Simulation summary

amorphous oxide of In and Zn in the atomic ratio 5:1, Zn atom (bonded to 3 O; to 4 O without the defect; 3.85 Å from the defect) at an O vacancy (charge +2; the missing O was bonded to 2 In and 2 Zn; nearest metals Zn at 2.3 Å, In at 2.4 Å, In at 2.4 Å, Zn at 2.7 Å and In at 3.8 Å) by DFT (r2SCAN) (remark: such values missed their lab check; a learned potential made the glass) -> C_Q (e²qQ/h) of ⁶⁷Zn 56.1 MHz, quadrupolar asymmetry 0.07
In-Ga-Zn oxide (amorphous, 2:1:2 metal atomic ratio), Zn atom (bonded to 4 O at 1.90 to 2.04 Å), quenched structure 5, no defects by DFT (r2SCAN) (remark: such values missed their lab check; a learned potential made the glass) -> C_Q (e²qQ/h) of ⁶⁷Zn 29.9 MHz, quadrupolar asymmetry 0.33
amorphous In-Zn oxide (In:Zn = 1:5), Zn atom (bonded to 4 O; to 3 O without the defect; 2.37 Å from the defect) at interstitial H (charge -1; as a hydroxyl; nearest metals Zn at 2.2 Å, Zn at 2.3 Å, Zn at 2.4 Å, Zn at 2.4 Å and Zn at 2.5 Å) by HSE06 on r2SCAN geometries (remark: such values missed their lab check; a learned potential made the glass; metals trap two of the electrons, and in HSE06 such forms are almost never as stable as charge +1; includes a lasting rearrangement of the glass) -> C_Q (e²qQ/h) of ⁶⁷Zn 30.1 MHz
amorphous oxide of In and Zn in the atomic ratio 1:3, Zn atom (bonded to 3 O; to 4 O without the defect; 1.77 Å from the defect) at an O vacancy with one H 4.1 Å away (charge -1; as H on metal; the missing O was bonded to 1 In and 3 Zn; the metals nearest to the vacant site are In at 1.4 Å, Zn at 1.8 Å, Zn at 2.1 Å, Zn at 2.7 Å and Zn at 3.3 Å) by DFT (r2SCAN) (remark: such values missed their lab check; a learned potential made the glass; it may ionize in a larger cell; metals trap two of the electrons, and in HSE06 such forms are almost never as stable as charge +1; the sign means little, as η is near 1) -> C_Q (e²qQ/h) of ⁶⁷Zn -15.2 MHz, quadrupolar asymmetry 0.97
amorphous Ga-Zn oxide (Ga:Zn = 1:5), Zn atom (bonded to 4 O; 3.24 Å from the defect) at an O vacancy holding one H (charge +1; as H on metal; the missing O was bonded to 1 Ga and 2 Zn; nearest metals Zn at 1.7 Å, Zn at 1.9 Å, Ga at 2.4 Å, Zn at 2.8 Å and Zn at 2.8 Å) by LAK on r2SCAN geometries (remark: such values missed their lab check; a learned potential made the glass) -> C_Q (e²qQ/h) of ⁶⁷Zn -15.1 MHz
amorphous oxide of Ga and Zn in the atomic ratio 2:1, Zn atom (bonded to 4 O; 3.76 Å from the defect) at interstitial H (charge +1; as a hydroxyl; nearest metals Ga at 2.3 Å, Zn at 2.6 Å, Zn at 2.6 Å, Ga at 3.1 Å and Zn at 3.1 Å) by HSE06 on r2SCAN geometries (remark: such values missed their lab check; a learned potential made the glass) -> C_Q (e²qQ/h) of ⁶⁷Zn 18.7 MHz
amorphous oxide of Ga and Zn in the atomic ratio 5:1, Zn atom (bonded to 4 O; 3.07 Å from the defect) at interstitial H (charge +1; as a hydroxyl; nearest metals Ga at 2.3 Å, Zn at 2.3 Å, Ga at 2.6 Å, Ga at 2.7 Å and Ga at 2.8 Å) by HSE06 on r2SCAN geometries (remark: such values missed their lab check; a learned potential made the glass; includes a lasting rearrangement of the glass) -> C_Q (e²qQ/h) of ⁶⁷Zn 20.7 MHz
In-Ga-Zn oxide (amorphous, 2:1:1 metal atomic ratio), Zn atom (bonded to 5 O; 3.92 Å from the defect) at an O vacancy holding one H (charge -1; as H on metal; the missing O was bonded to 1 Ga and 2 Zn; nearest metals Zn at 1.6 Å, Ga at 1.6 Å, Zn at 2.6 Å, Zn at 2.7 Å and Zn at 3.4 Å) by DFT (r2SCAN) (remark: such values missed their lab check; a learned potential made the glass; it may ionize in a larger cell; metals trap two of the electrons, and in HSE06 such forms are almost never as stable as charge +1) -> C_Q (e²qQ/h) of ⁶⁷Zn -24.7 MHz, quadrupolar asymmetry 0.57
amorphous In-Ga-Zn oxide (In:Ga:Zn = 1:1:2), Zn atom (bonded to 4 O at 1.92 to 2.05 Å), defect-free, quenched sample 8 by DFT (r2SCAN) (remark: such values missed their lab check; a learned potential made the glass) -> C_Q (e²qQ/h) of ⁶⁷Zn -23.9 MHz, quadrupolar asymmetry 0.40
amorphous oxide of In and Zn in the atomic ratio 1:2, Zn atom (bonded to 4 O at 1.97 to 2.07 Å), quenched structure 4, no defects by DFT (r2SCAN) (remark: such values missed their lab check; a learned potential made the glass) -> C_Q (e²qQ/h) of ⁶⁷Zn 25.5 MHz, quadrupolar asymmetry 0.42
In-Ga-Zn oxide (amorphous, 1:1:4 metal atomic ratio), Zn atom (bonded to 5 O; 3.47 Å from the defect) at interstitial H (charge -1; as a hydroxyl; nearest metals Zn at 2.5 Å, In at 2.6 Å, Zn at 2.9 Å, In at 2.9 Å and Zn at 3.4 Å) by LAK on r2SCAN geometries (remark: such values missed their lab check; a learned potential made the glass; metals trap two of the electrons, and in HSE06 such forms are almost never as stable as charge +1; includes a lasting rearrangement of the glass) -> C_Q (e²qQ/h) of ⁶⁷Zn -18.1 MHz
In-Ga-Zn oxide (amorphous, 2:1:3 metal atomic ratio), Zn atom (bonded to 4 O; 3.99 Å from the defect) at an O vacancy holding one H (charge -1; as H on metal; the missing O was bonded to 2 In, 1 Ga and 1 Zn; nearest metals In at 2.0 Å, In at 2.2 Å, Zn at 2.5 Å, Ga at 3.0 Å and Zn at 3.1 Å) by LAK on r2SCAN geometries (remark: such values missed their lab check; a learned potential made the glass; metals trap two of the electrons, and in HSE06 such forms are almost never as stable as charge +1) -> C_Q (e²qQ/h) of ⁶⁷Zn -15.3 MHz